DFT results

r2SCAN+rVV10 predicts that an IrAl(001)/PbZr0.5Ti0.5O3(001)/IrAl(001) capacitor (P4mm film, Ir-terminated electrodes) under short-circuit boundary conditions (17 cation planes thick, ending in PbO, ordered alloy, CsCl-type IrAl strained to fit the film, abrupt single-domain model, planes counted from the interface that the polarization points away from) (remark: not checked against measurements; the electrode is strained by up to 5.7%) has a cation ⟨q_Bader⟩ in cation layer 13 of 1.40 e, a cation ⟨q_Bader⟩ in cation layer 14 of 2.45 e, a cation ⟨q_Bader⟩ in cation layer 15 of 1.40 e, a cation ⟨q_Bader⟩ in cation layer 16 of 2.45 e and a cation ⟨q_Bader⟩ in cation layer 17 of 1.02 e.

r2SCAN+rVV10 predicts that a tetragonal PbTiO3(001) thin film (space group P4mm) with gold (001) top and bottom electrodes shorted together (film of 16 cation layers, bottom termination TiO2, top termination PbO, face-centred cubic Au electrodes matched to the film lattice, ideal abrupt interfaces, single-domain, P directed away from the bottom interface, planes numbered from the bottom interface) (remark: not checked against measurements; the electrode is strained by up to 5.7%) has a cation ⟨q_Bader⟩ in cation layer 13 of 2.31 e, a cation ⟨q_Bader⟩ in cation layer 14 of 1.43 e, a cation ⟨q_Bader⟩ in cation layer 15 of 2.30 e and a cation ⟨q_Bader⟩ in cation layer 16 of 1.21 e.